Formula & Symmetry & Theory & Result & measured \\
\hline
scheelite-type LiBiF$_{4}$ & - & r²SCAN with spin–orbit coupling & r2SCAN+SOC band gap 4.55 eV & - \\
triclinic K$_{2}$Li$_{2}$GeO$_{4}$ & P$\bar{1}$ & r²SCAN & average electron effective mass 0.49 m₀ & - \\
rhombohedral TaTe$_{2}$ & R$\bar{3}$m & r²SCAN+rVV10 & modulus of rigidity (G) 22.2 GPa; Young's modulus 54.9 GPa; transverse contraction ratio 0.23; density ρ 8.75 g/cc; B 31.9 GPa; universal anisotropy factor A$_{U}$ 2.2 & density 9.4 g/cm³ (rhombohedral) \\
Cr2RhC & R3m & r²SCAN & Cr-3d N(E$_{F}$) per eV per Cr atom 1.11; Rh-4d N(E$_{F}$) per eV per Rh atom 0.77; C-2p N(E$_{F}$) per eV per C atom 0.14 & - \\
orthorhombic Ca$_{2}$Au$_{3}$Ga & Fmmm & r²SCAN & DOS at the Fermi level (SOC included) 0.50 per eV per atom & - \\
orthorhombic FrLiCm$_{2}$O$_{4}$ & Cmcm & r²SCAN & total moment μ$_{tot}$ 0.00 μB per formula unit & - \\
Sc4TaCo5 & P4/mmm & r²SCAN & DOS at the Fermi level (SOC included) 0.39 per eV per atom; atomization energy per atom with SOC 4.96 eV/atom & - \\
rhombohedral Ba$_{3}$CaPt$_{8}$ & R3m & r²SCAN & R(450 nm) 45 %; R(550 nm) 62 %; R(633 nm) 59 %; R(650 nm) 58 % & - \\
hexagonal Sc$_{2}$Co$_{3}$Rh & P6$_{3}$/mmc & r²SCAN & absolute value of eQV_zz/h at the cobalt nucleus 10.9 MHz; highest Co NQR frequency 2.32 MHz; EFG tensor eigenvalue V$_{zz}$ for Rh -5.85 ×10²¹ V/m²; η of the EFG at Rh 0.00 & - \\
rhombohedral Sc$_{4}$PtCu$_{3}$ & R$\bar{3}$m & r²SCAN & formation energy per atom -0.56 eV/atom & - \\
monoclinic Pt$_{2}$Te & C2/m & r²SCAN & DOS at the Fermi level (SOC included) 0.46 per eV per atom & - \\
monoclinic BaIn$_{3}$Bi$_{2}$ & C2/m & r²SCAN+rVV10 & modulus of rigidity (G) 13.6 GPa; Young's modulus 35.7 GPa; transverse contraction ratio 0.31; density ρ 7.72 g/cc; B 31.8 GPa; universal anisotropy factor A$_{U}$ 1.2 & - \\